First-principles data

r²SCAN predicts that hexagonal ZrRe2 (P6_3/mmc) has a cell parameter a of 5.275 Å and a c-axis length of 8.648 Å. In experiments on it, a = 5.262, c = 8.593 Å (MgZn2 type (C14), X-ray diffraction).
rev-vdW-DF2 gives phosphorus on the selenium site (PSe) (site 1 of 2) in trigonal SnPtS2Se2 (P3m1) (1 of 8 replaced) a cell parameter a of 3.673 Å, a c-axis length of 11.51 Å, an average of the 3 shortest interatomic distances from the doping site of 2.597 Å and a volume change per atom of -0.181 %.
GGA-PBEsol gives cadmium on the silver site (CdAg) in orthorhombic LaAg2 (Imma) (1 of 16 replaced) a cell parameter a of 4.793 Å, a cell parameter along the b axis of 7.156 Å, a c-axis length of 8.182 Å, an average of the 10 shortest interatomic distances from the doping site of 3.137 Å and a volume change per atom of 0.581 %.
r²SCAN gives Ta5NbC3N3 (Amm2) a cell parameter a of 5.873 Å, a cell parameter along the b axis of 9.149 Å, a c-axis length of 5.273 Å, a density of 12.61 g cm⁻³, a mean nearest-neighbour (NN) spacing of 2.107 Å and a closest atom–atom distance of 2.046 Å.
GGA-PBE gives GaAlN2 (P3m1) a cell parameter a of 3.173 Å and a c-axis length of 20.55 Å.
GGA-PBEsol predicts that Ti substituting for Ta in Cu3TaSe3S (R3m) (1 in 4) has a cell parameter a of 7.797 Å, a c-axis length of 9.783 Å, an average of the 4 shortest interatomic distances from the doping site of 2.381 Å and a volume change per atom of -0.532 %.
GGA-PBEsol predicts that hexagonal TaSiC2 (P6_3mc) has a cell parameter a of 3.190 Å, a c-axis length of 11.05 Å, a density of 7.948 g cm⁻³, a mean nearest-neighbour (NN) spacing of 1.956 Å and a closest atom–atom distance of 1.924 Å.
GGA-PBEsol predicts that molybdenum on the niobium site (MoNb) in Cr3Si-type triniobium aluminide (1 of 24 replaced) has a cell parameter a of 5.131 Å, an average of the 14 shortest interatomic distances from the doping site of 2.962 Å and a volume change per atom of -0.520 %.
PBE+D3(BJ) gives Ti2Cl3Br3 (Cm) a cell parameter a of 6.070 Å, a cell parameter along the b axis of 10.66 Å, a c-axis length of 6.507 Å, a density of 3.690 g cm⁻³, a mean nearest-neighbour (NN) spacing of 2.446 Å and an interaxial angle β in the conventional cell of 109.2 degrees.
PBE+D3(BJ) predicts that tetragonal barium tin tetrafluoride (BaSnF4) (P4/nmm) has a cell parameter a of 4.405 Å. Experiment gives it a = 4.36, c = 11.409 Å (tetragonal, powder, precipitated and leached in water, crystallites about 7 by 21 nm, X-ray diffraction).
GGA-PBE predicts that Sn substituting for Ga (3-fold site) in LuCoGa5 (P4/mmm) (1 in 20) has a cell parameter a of 4.221 Å, a c-axis length of 6.786 Å, an average of the 3 shortest interatomic distances from the doping site of 2.607 Å and a volume change per atom of 1.912 %.
GGA-PBE gives In substituting for Sn (site 2 of 2) in HgZn2Sn3P6 (P-4m2) (1 in 6) a cell parameter a of 4.069 Å, a c-axis length of 17.54 Å, an average of the 4 shortest interatomic distances from the doping site of 2.566 Å and a volume change per atom of -0.144 %.
GGA-PBEsol gives rock-salt rubidium hydride (Fm-3m) a cell parameter a of 5.907 Å. Measurements on RbH (Fm-3m) find a = 6.049 Å (B1).
GGA-PBEsol predicts that antimony on the germanium site (SbGe) in rhombohedral germanium(II) sulfide (GeS) (R3m) (12.5% Sb doping) has a cell parameter a of 3.735 Å, a c-axis length of 9.820 Å, an average of the 6 shortest interatomic distances from the doping site of 2.765 Å and a volume change per atom of 2.920 %.
GGA-PBEsol gives As substituting for S in Cu2ZnSnS4 (I-42m) (1 in 16) a cell parameter a of 5.375 Å, a c-axis length of 10.85 Å, an average of the 4 shortest interatomic distances from the doping site of 2.408 Å and a volume change per atom of 0.805 %.
GGA-PBE gives a sheet of Ge2Se3S a cell parameter a of 7.165 Å, a mean nearest-neighbour (NN) spacing of 2.528 Å, a distance between the outermost atomic planes of 3.064 Å and a mean Ge–neighbor distance (6 nearest neighbors) of 2.548 Å.
GGA-PBEsol gives trigonal tellurium (P3_221) a cell parameter a of 4.297 Å and a c-axis length of 5.951 Å. Experiment gives Te (P3221) a = 4.457, c = 5.926 Å (hexagonal A8).
PBE+D3(BJ) gives arsenic on the selenium site (AsSe) (site 2 of 3) in trigonal Mo2Se3Te (P3m1) (biaxial ε∥ = -1.5% on (0001), doping level 1/27) a cell parameter a of 3.281 Å, a c-axis length of 12.94 Å, an average of the 3 shortest interatomic distances from the doping site of 2.550 Å and a volume change per atom of -0.773 %.
GGA-PBEsol gives GeSiO4 (I41md) a cell parameter a of 6.096 Å, a c-axis length of 5.576 Å, a density of 5.280 g cm⁻³, a mean nearest-neighbour (NN) spacing of 1.791 Å and a closest atom–atom distance of 1.767 Å.
GGA-PBEsol predicts that orthorhombic calcium zirconium sulfide (CaZrS3) (Pnma) has a cell parameter a of 8.162 Å, a cell parameter along the b axis of 3.698 Å, a c-axis length of 13.87 Å, a density of 3.609 g cm⁻³, a mean nearest-neighbour (NN) spacing of 2.571 Å and a closest atom–atom distance of 2.477 Å.
GGA-PBE predicts that gallium on the silicon site (GaSi) in α-cristobalite silicon(IV) oxide (P4_12_12) (1 of 8 replaced) has a cell parameter a of 5.183 Å, a c-axis length of 7.162 Å, an average of the 4 shortest interatomic distances from the doping site of 1.833 Å and a volume change per atom of 4.321 %.
GGA-PBEsol gives B20 nickel monosilicide a cell parameter a of 4.476 Å, a density of 6.428 g cm⁻³, a mean nearest-neighbour (NN) spacing of 2.347 Å and a closest atom–atom distance of 2.347 Å. In the lab, NiSi (orthorhombic, Pnma) shows a density of 5.92 g/cm³ (theoretical density).
GGA-PBE gives B substituting for Ge (site 10 of 11) in SnGe11 (P3m1) (1 in 44) a cell parameter a of 4.100 Å, a c-axis length of 20.13 Å, an average of the 4 shortest interatomic distances from the doping site of 2.206 Å and a volume change per atom of -2.340 %.
GGA-PBEsol predicts that hexagonal PtAs (P6_3/mmc) has a cell parameter a of 3.876 Å, a c-axis length of 5.405 Å, a density of 12.75 g cm⁻³, a mean nearest-neighbour (NN) spacing of 2.614 Å and a closest atom–atom distance of 2.614 Å.